Calculated properties

| Compound | Space group | Case | Functional | Remark | Result |
|---|---|---|---|---|---|
| intermediate in the aqueous cleavage of the Si-C bond of Si(OH)3-CH2NH2 (a cluster model of a low-k film, as made or after a plasma) by HF2⁻ | - | 3 further explicit waters, etchant at 1 mol/L, associative path; at this point: adduct | B3LYP-D4/C-PCM | - | Si-C distance (bond to the leaving group) 1.907 Å; Si-F distance (new bond) 1.817 Å; angle between the new bond and the bond to the leaving group 90 degrees |
| clean Si(100)-p(2×2) with buckled dimers | - | surface Si atom (bonded to H and 3 Si; 0.5 Å below the adsorbate-free surface's top heavy atom) beside reacted B2H6 (rearranged), coverage 0.85 × 10¹⁴ cm⁻² | HSE06 ΔSCF on r2SCAN+rVV10 geometries | its lab check passed, but had no case like this; other products may be lower | core-level Si 2p3/2 binding energy (from the vacuum level of the adsorbate-free surface, calibrated to one measured line) 104.96 eV; core-level Si 2p3/2 binding-energy shift (relative to the substrate's own line) 0.67 eV |
| solid Y(C11H20NO2)3 (C11H20NO2 has SMILES COCCN=C(C)C=C([O-])C(C)(C)C) | - | molecular crystal, space group P-1, 2 formula units per primitive cell, hypothetical packing copied from the Er analogue | r2SCAN+rVV10//rev-vdW-DF2 | the same calculation in rev-vdW-DF2 missed its lab check on differences between like compounds | static sublimation energy (no vibrations) 192.0 kJ/mol; sublimation enthalpy at 298 K (estimated as the static energy minus 2RT) 187.1 kJ/mol |
| gas-phase reaction Hf(OEt)4 + H2O → Hf(OH)(OEt)3 + EtOH | - | - | transition-state theory on CCSD(T)//PBE0-D3(BJ) | not checked against measurements; the saddle lies below the separated products; the reactants first form a complex; the barrier from the reactants' complex may be much higher | log10 of the rate per molecule in s⁻¹ under 100 Pa of the co-reactant (200 °C) 1.9; log10 of the rate per molecule in s⁻¹ under 100 Pa of the co-reactant (300 °C) 1.8; log10 of the rate per molecule in s⁻¹ under 100 Pa of the co-reactant (400 °C) 1.7 |
| wurtzite GaN with Sc on 25% of the cation sites | - | (0001) film at 0% biaxial strain, one quasi-random Ga36Sc12N48 cell | DFT (PBEsol) | not checked against measurements | longitudinal sound speed along c at open circuit 7.16 km/s |
| interstitial H at the (131) twin boundary in C54 TiSi2 | - | 1.37 solute atoms per nm², with a the shortest axis and c the longest | DFT (PBEsol) | not checked against measurements | segregation energy from the same sort of site in bulk TiSi2 (negative if bound) (most stable site) -0.31 eV |
| PtIn2 | Fm-3m | (111) top surface, current along [10-1], single crystal with fully diffuse surfaces | r2SCAN + a Boltzmann size-effect model | not checked against measurements; its bulk resistivity comes from a calculation that missed its lab check | square-wire resistivity at 295 K (5 nm wide) 26.4 μΩ cm; square-wire resistivity at 295 K (10 nm wide) 15.8 μΩ cm; square-wire resistivity at 295 K (20 nm wide) 10.5 μΩ cm |
| zincblende SiGe | F-43m, No. 216 | Pt_Si center, ordered compound, not a random alloy, M_tot(q = 0) = 2 μB, M_tot(q = -1) = 1 μB | HISS | the same atoms are lower as another defect; the spin is unsure; a lower electronic state was found; such barriers missed their lab check, and real ones can be far lower | Marcus capture barrier (electron capture at charge 0) 0.17 eV; Marcus capture barrier (hole capture at charge -1) 0.53 eV |
| 2×1-reconstructed clean Si(001) surface at +3.0% biaxial in-plane strain | - | reaction N (adatom) + Si (top layer) → N (top layer) + Si (adatom) (an adatom's exchange into the top layer), surface supercell of 2.51 nm² | r2SCAN+rVV10 | not checked against measurements; a bare dimer is flat rather than buckled in some state; on this stretched face a flat dimer may be lower | reaction energy 0.73 eV |
| a-HfO2 surface, F surface density 6.7 nm⁻² | - | reaction Hf(acac)* + F* + Sn(acac)2(g) → Hf(acac)2* + SnF(acac)(g) at a top Hf atom (originally bonded to 5 F and 1 O), cell area 1.19 nm² | RPBE//r2SCAN+rVV10 | not checked against measurements; a state may be metastable; crowded by its periodic images; one patch of a glass that a learned potential made; the surface is metastable, as it has a lower form | reaction energy of the ligand's uptake 0.49 eV |
| scission of surface-bound SiCl(CH3)2 into surface-bound SiClCH3 and CH3 on W(110) | - | - | r2SCAN+rVV10//rev-vdW-DF2 | not checked against measurements | reaction energy (each species adsorbed separately) -0.26 eV |
| amorphous In-Zn oxide (In:Zn = 1:3) | - | Zn atom (with a share of the trapped electrons; neighbours O at 2.01, 2.05 and 2.05 Å; nearest metal Zn at 2.45 Å; 4.82 Å from the defect) at interstitial H (charge -1; as a hydroxyl; nearest metals Zn at 2.3 Å, Zn at 2.5 Å, Zn at 2.6 Å, In at 2.7 Å and Zn at 3.0 Å) | r2SCAN meta-GGA | not checked against measurements; a learned potential made the glass; it may ionize in a larger cell; metals trap two of the electrons, and in HSE06 such forms are almost never as stable as charge +1; without the cell's charged background, about 0.2 eV higher per unit of positive charge; with the core hole its sign may differ | initial-state Zn 1s binding-energy shift (relative to its element's mean in the defect-free film) 0.38 eV; initial-state Zn 1s binding-energy shift (relative to the same atom without the defect) 0.07 eV |
| Cl_O defect in a-In-Ga-Zn-O with a cation ratio of In:Ga:Zn = 5:1:6 | - | charge -1, as a chloride ion, with two electrons trapped near it, with Cl bonded to Ga at 2.23 Å, In at 2.66 Å, In at 2.82 Å | r2SCAN meta-GGA | a learned potential made the glass; in a larger cell the conduction band may take its electrons | highest harmonic wavenumber of the defect's atoms, with the host held 292 cm-1; Bader charge of that Cl -0.61 e |
| pristine wurtzite ZnO(10-10) | - | reaction Zn(CF3COO)* + CF3COOH(g) → Zn(CF3COO)2* + H* (on O) at a top Zn atom (originally bonded to 3 O), cell area 1.34 nm² | RPBE//r2SCAN+rVV10 | not checked against measurements; a state may be metastable | reaction energy of the ligand's uptake -0.75 eV |
| Rh on Ag(100) in pseudomorphic registry | - | 1 atomic layer | r2SCAN+rVV10 | - | work function 5.14 eV; shortest distance from the first layer to substrate Ag 2.79 Å; Bader charge per atom of the first layer -0.06 e; magnitude of the top layer's Hirshfeld spin moment per atom 1.17 μB; top layer's d-band centre relative to the Fermi level -1.30 eV |
| first transition state in the aqueous cleavage of the Si-O bond of Si(OH)3-OSiH3 (a cluster model of SiO2) by water (helped by acetic acid) | - | 3 further explicit waters, etchant at 1 mol/L, associative path; at this point: Si-O forms | B3LYP-D4/C-PCM | - | Si-O distance (bond to the leaving group) 1.656 Å; magnitude of the imaginary frequency 145 cm-1; Si-O distance (forming bond) 2.363 Å; angle between the forming bond and the bond to the leaving group 179 degrees |
| O-transfer step from adsorbed CHCHO to the Mo(110) surface, CHCHO* → C2H2* + O* | - | - | optB88-vdW//rev-vdW-DF2 | the same calculation in rev-vdW-DF2 missed its lab check | activation barrier from the adsorbed reactant 0.09 eV |
| SiMe3Cl adsorbed on GaN(0001), with OH on three in four of the top Ga atoms and H2O on the rest | - | coverage 0.95 per nm², intact | r2SCAN+rVV10 | the slab has an unscreened polarization field; the surface is metastable, as it has a lower form; at best metastable, as a reacted form is lower in r2SCAN+rVV10 | deformation energy of the surface 0.03 eV; deformation energy of the adsorbate 0.01 eV; interaction energy of the deformed adsorbate and surface -0.49 eV; nonlocal dispersion term of the adsorption energy -0.27 eV |
| a shorted capacitor of polar (Pca21) Hf0.5Zr0.5O2 (001) between Mo(110) electrodes | - | 8 cation planes thick, ordered alloy, bcc Mo strained to fit the film, abrupt single-domain model, polarization counted from cubic fluorite, with 1/6 O added for each outermost cation at its top interface, polarized toward the top interface, at the interface that the polarization points toward | r2SCAN+rVV10 | not checked against measurements | distance from the film's outermost cations to the electrode's first plane 2.62 Å; buckling of the electrode's first plane 0.30 Å; Bader charge of the nearer half of the electrode 1.31 e/nm²; mean Bader charge of the film's outermost O -1.27 e; greatest height of the film's O beyond its outermost cations 1.00 Å |
| [TiO(C2H6O7P2)(H2O)3](aq) | - | distorted octahedral, singlet, ligand bound by 2 phosphoryl O, protonated at alcohol O and phosphoryl O ×2; ligand, in any protonation state: 1-hydroxyethane-1,1-diphosphonate | ωB97M-V/SMD//B3LYP-D4 with no outer waters | - | lowest Wiberg bond order from Ti to the ligand's phosphoryl O 0.52; highest Wiberg bond order from Ti to the ligand's phosphoryl O 0.55; Wiberg bond order from Ti to oxo 1.98; lowest Wiberg bond order from Ti to water 0.16; highest Wiberg bond order from Ti to water 0.35 |
| the gas-phase dissociative ionization e⁻ + La(OH) → La⁺ + OH + 2 e⁻ | - | - | CCSD(T)//ωB97X-D3(BJ) | not checked against measurements; an atom's spin-orbit lowering may be too small | thermochemical threshold energy at 0 K 11.11 eV |
| second transition state in the aqueous cleavage of the Si-N bond of Si(NH2)(OH)2-NHSiH3 (a cluster model of silicon nitride) by acid hydrolysis with H3O⁺ | - | 3 further explicit waters, etchant at 1 mol/L, associative path; at this point: H transfer | ωB97M-V/SMD//B3LYP-D4 | - | Si-N Wiberg bond order (bond to the leaving group) 0.77; intrinsic atomic orbital charge on the central Si 1.82 e; intrinsic atomic orbital charge on the leaving N -1.19 e |
| an isolated pair of neutral Cs and Hf atoms | - | lowest electronic state found, spin-unrestricted | scalar-relativistic Hartree-Fock | unlike r2SCAN's | net number of unpaired spins (0.5 Å apart) 3; net number of unpaired spins (0.9 Å apart) 3; net number of unpaired spins (1 Å apart) 3; net number of unpaired spins (1.2 Å apart) 3; net number of unpaired spins (1.3 Å apart) 5; net number of unpaired spins (1.5 Å apart) 5 |
| RuAl | Pm-3m | Mn on Ru's site | r2SCAN + defect scattering theory | not checked against measurements; the functionals differ widely | residual resistivity in the dilute limit 4.64 μΩ cm per at.% |